Q: What does TASK give for C on O's site near the interface of amorphous Al2O3 on β-Ga2O3(-201) (3.4 Å on the β-Ga₂O₃ side of interface 1) (remark: one site in one model; a metastable level in HSE06; includes a wider rearrangement of the stack; an unsure charge correction; the same calculation in HSE06 missed its lab check)?
A: The (+3/+2) charge-state transition level above the valence-band edge of β-Ga₂O₃ is 1.46 eV.